Simulation summary

We ran PET-OMat-S (machine-learned potential) on BaSnTe2 (R-3m) (remark: without LO-TO splitting) and found that its top zone-centre optical mode is 109 cm-1. We ran EAM (force field) on Pd2NiTi (No. 123) (6 GPa) (remark: without LO-TO splitting) and found that its top zone-centre optical mode is 300 cm-1. When Ag3Lu2Ba (No. 123) is calculated with PBEsol (remark: without LO-TO splitting), the top zone-centre optical mode is 115 cm-1. We ran SevenNet-l3i5 (machine-learned potential) on cubic antiperovskite Sr3SiO (remark: without LO-TO splitting) and found that its top zone-centre optical mode is 256 cm-1. We ran PET-OMAD-S (machine-learned potential) on AgCuIn2Se4 (I-4) (remark: without LO-TO splitting) and found that its top zone-centre optical mode is 205 cm-1. When GaAl2N3 (P4/nmm) (at 20 GPa) is calculated with r2SCAN (remark: without LO-TO splitting), the top zone-centre optical mode is 889 cm-1. We ran r2SCAN on Ti3Pd5 (P4/mmm) (-1.6% biaxial strain in the (110) plane) (remark: without LO-TO splitting) and found that its top zone-centre optical mode is 274 cm-1. We ran PET-OMat-S (machine-learned potential) on Pd5ZnP (P4/mmm) (remark: without LO-TO splitting) and found that its top zone-centre optical mode is 325 cm-1. We ran r²SCAN+D3(BJ) on Pt3SSe2Te3 (No. 156) (ε_[1-100] = +1%, uniaxial) (remark: without LO-TO splitting) and found that its top zone-centre optical mode is 279 cm-1. We ran r2SCAN on PtSn2HfS8 (No. 12) (+3% biaxial strain parallel to (100), zero out-of-plane strain) (remark: without LO-TO splitting) and found that its top zone-centre optical mode is 330 cm-1. When Ag2LaSrAs2 (No. 164) (constrained to the SrLaAg2Sb2 lattice) is calculated with PET-MAD-S 1.6 (machine-learned potential) (remark: without LO-TO splitting), the top zone-centre optical mode is 117 cm-1. When PtPd2V (No. 123) (under biaxial strain of -2.4% in the (100) plane) is calculated with SevenNet-l3i5 (machine-learned potential) (remark: without LO-TO splitting), the top zone-centre optical mode is 235 cm-1. We ran MACE-MPA-0 (machine-learned potential) on AlGa4InSb6 (No. 156) (ε_[11-20] = -3%, uniaxial) (remark: without LO-TO splitting) and found that its top zone-centre optical mode is 285 cm-1. When SrAuNaSe2 (No. 13) is calculated with PBEsol (remark: without LO-TO splitting), the top zone-centre optical mode is 238 cm-1. We ran r2SCAN on ZrInCsF6 (No. 5) (remark: doubtful: it relaxed to a cell whose proportions differ from the given one's by over 8%; without LO-TO splitting) and found that its top zone-centre optical mode is 569 cm-1. When ordered In0.5Al1.5NAs (No. 156) (20 GPa) is calculated with r2SCAN (remark: without LO-TO splitting), the top zone-centre optical mode is 797 cm-1.